DFT results

Crystal & Case & Method & Remark & Bader charge on the attacked Se atom [e] & net Bader charge on the departing Se [e] & Bader charge on the S atom of the molecule [e] & Bader charge q(H) of the transferred atom [e] \\
\hline
non-crystalline GeSe$_2$ & reaction Se-Se + H2S → Se-SH + H-Se of one molecule with one Se-Se bond, at one 2.35 Å bond picked as typical, with the attacked Se bonded to 1 Se and 1 Ge, and the leaving Se to 1 Se and 1 Ge at an angle of 94° to the bond, with the molecule beside it, before it reacts & r²SCAN+rVV10 & a learned potential made the glass & -0.22 & -0.20 & 0.00 & -0.01 \\